crystal & symmetry & theory & result \\
\hline
Ca2 Cu6 Sb5 & I4/mmm & DFT-r2SCAN & interband ε2 (0.5 eV) 26; interband ε2 (0.75 eV) 14; interband ε2 (1 eV) 15; interband ε2 (1.25 eV) 16; interband ε2 (1.5 eV) 18; interband ε2 (2 eV) 19 \\
Cs2 Na1 Sb2 Sn1 & Ibam & r²SCAN+rVV10 & colour CIELAB (L*) 63; colour CIELAB (a*) -2; colour CIELAB (b*) -5; colour CIELAB (C*) 5 \\
Bi3 Mn1 Na4 S8 & R$\bar{3}$m & r²SCAN+SOC & magnetic anisotropy constant 0.045 MJ/m³; magnetic anisotropy energy 0.10 meV per magnetic atom; spin magnetisation 0.13 T \\
BaCaZn & I4mm & DFT-r2SCAN & magnetisation 0.010 T; spin polarisation at Fermi level -28 % \\
Ca2 Nb1 O6 Yb1 & Pc & DFT-r2SCAN & energy above hull 36 meV/atom; cohesive energy 6.23 eV/atom; density 5.67 g/cm³; formation energy with spin-orbit coupling -3.276 eV/atom \\
Mn1 S3 Zn2 & Cc & DFT-r2SCAN & electrons per atom (filled shells, Zn 3d) 10; band centre from the valence band top (filled shells, Zn 3d) -6.31 eV; electrons per atom (filled shells, Mn 3d) 5.3; band centre from the valence band top (filled shells, Mn 3d) -2.22 eV; electrons per atom (filled shells, S 3p) 5.2; band centre from the valence band top (filled shells, S 3p) -2.77 eV \\
Ba3 Fe2 O8 Zr1 & P$\bar{3}$m1 & r²SCAN+SOC & magnetic anisotropy constant -0.10 MJ/m³; magnetic anisotropy energy -0.072 meV per magnetic atom \\
Ni2 Pt1 Ti3 & P2/m & DFT-r2SCAN & bulk modulus 177 GPa \\